Simulation summary

Calculations on Ge(111)–H (one H per surface Ge) after uptake of 21.7 O per nm² (lateral cell area of 1.25 nm²) with HSE06//r2SCAN+rVV10 (remark: a rebuilt layer, which a real surface needn't reach; r2SCAN+rVV10 missed its lab check on level shifts) yield a shift of the vacuum level from the unmodified surface, relative to the potential deep in the slab of 1.60 eV.
With RPBE//r2SCAN+rVV10, we obtain for initially bare 4H-SiC(11-20), after adsorbing 11.2 HF per nm² (1.07 nm² cell) (remark: a rebuilt layer, which a real surface needn't reach; r2SCAN+rVV10 missed its lab check on level shifts) a shift of the vacuum level from the unmodified surface, relative to the potential deep in the slab of 0.86 eV.
With RPBE//r2SCAN+rVV10, we obtain for hydroxylated h-La2O3(0001) (rearranged, surface OH) after OH → Br substitution at 7.5 nm⁻² (lateral cell area of 1.20 nm²) (remark: a rebuilt layer, which a real surface needn't reach) a shift of the vacuum level from the unmodified surface, relative to the potential deep in the slab of 1.98 eV.
With r2SCAN+rVV10, we obtain for hydroxylated monoclinic ZrO2(001), with 7.5 bridging OH per nm², after replacing 1.9 OH per nm² by Cl (lateral cell area of 1.07 nm²) a shift of the vacuum level from the unmodified surface, relative to the potential deep in the slab of 0.65 eV.
Calculations on initially bare GaAs(110), after adsorbing 0.7 HBr per nm² (1.35 nm² cell) with r2SCAN+rVV10 (remark: this method missed its lab check on level shifts) yield a shift of the vacuum level from the unmodified surface, relative to the potential deep in the slab of 0.24 eV.
Calculations on rutile SnO2(110) with 14.0 H/nm² adsorbed on the clean surface (lateral cell area of 1.29 nm²) with r2SCAN+rVV10 (remark: a rebuilt layer, which a real surface needn't reach; electrons probably enter the slab's conduction band, so it's sensitive to the cell and method; sensitive to the slab's thickness) yield a shift of the vacuum level from the unmodified surface, relative to the potential deep in the slab of -2.02 eV.
Calculations on a bixbyite In2O3(111) slab with 6.8 H adatoms per nm² on its originally bare surface (lateral cell area of 1.78 nm²) with HSE06//r2SCAN+rVV10 (remark: a rebuilt layer, which a real surface needn't reach; electrons probably enter the slab's conduction band, so it's sensitive to the cell and method) yield a shift of the vacuum level from the unmodified surface, relative to the potential deep in the slab of -1.12 eV.
With rev-vdW-DF2//r2SCAN+rVV10, we obtain for F-substituted AlN(0001) (4.0 N per nm² → 3 F each, F/Al_top = 3/4) (lateral cell area of 1.00 nm²) (remark: a rebuilt layer, which a real surface needn't reach; the polar slab has an unscreened field) a shift of the vacuum level from the unmodified surface, relative to the potential deep in the slab of 0.35 eV.
With RPBE//r2SCAN+rVV10, we obtain for HCl-modified GaN(0001) (1.9 HCl adsorbed per nm², top Ga initially 75% OH-capped and 25% H2O-capped) (lateral cell area of 1.05 nm²) (remark: a rebuilt layer, which a real surface needn't reach; the polar slab has an unscreened field; the starting surface has a lower form) a shift of the vacuum level from the unmodified surface, relative to the potential deep in the slab of 0.42 eV.
Calculations on the OH-terminated Si(111) face (OH:Si = 1:1 in the top layer) after 5.2 OH per nm² are replaced by F (lateral cell area of 1.15 nm²) with HSE06//r2SCAN+rVV10 (remark: r2SCAN+rVV10 missed its lab check on level shifts) yield a shift of the vacuum level from the unmodified surface, relative to the potential deep in the slab of 1.36 eV.
With r2SCAN+rVV10, we obtain for initially bare Cu2O(111) after substitution of 4.8 O per nm², each by 2 Cl (lateral cell area of 1.24 nm²) (remark: a rebuilt layer, which a real surface needn't reach) a shift of the vacuum level from the unmodified surface, relative to the potential deep in the slab of 0.69 eV.
Calculations on anatase TiO2(001) with 0.8 O nm⁻² substituted by S, starting from the clean surface (lateral cell area of 1.28 nm²) with RPBE//r2SCAN+rVV10 (remark: the starting surface has a lower form) yield a shift of the vacuum level from the unmodified surface, relative to the potential deep in the slab of 0.34 eV.
With HSE06//r2SCAN+rVV10, we obtain for the reconstructed fluorinated wurtzite ZnO(10-10) surface bearing F, after adsorption of 0.7 HF molecules per nm² (lateral cell area of 1.34 nm²) (remark: a rebuilt layer, which a real surface needn't reach) a shift of the vacuum level from the unmodified surface, relative to the potential deep in the slab of -0.03 eV.
Calculations on reconstructed SrO-terminated tetragonal SrTiO3(001) after hydroxylation, with bridging OH on two Sr and lattice OH, in which 0.8 OH per nm² have been replaced by Br (lateral cell area of 1.21 nm²) with rev-vdW-DF2//r2SCAN+rVV10 yield a shift of the vacuum level from the unmodified surface, relative to the potential deep in the slab of 0.81 eV.
Calculations on initially clean monoclinic WO3(001) with 2.8 HBr per nm² adsorbed (lateral cell area of 1.08 nm²) with RPBE//r2SCAN+rVV10 yield a shift of the vacuum level from the unmodified surface, relative to the potential deep in the slab of 0.07 eV.
Calculations on the H-terminated 2×1 diamond(100) surface (one H per dimer atom) carrying 2.0 adsorbed HCl per nm² (lateral cell area of 1.01 nm²) with RPBE//r2SCAN+rVV10 (remark: a rebuilt layer, which a real surface needn't reach; r2SCAN+rVV10 missed its lab check on level shifts) yield a shift of the vacuum level from the unmodified surface, relative to the potential deep in the slab of 0.70 eV.
Calculations on initially bare amorphous Al2O3, after replacing 5.4 O per nm² by S (1.11 nm² cell) with r2SCAN+rVV10 (remark: a rebuilt layer, which a real surface needn't reach; one patch of a glass that a learned potential made) yield a shift of the vacuum level from the unmodified surface, relative to the potential deep in the slab of 1.23 eV.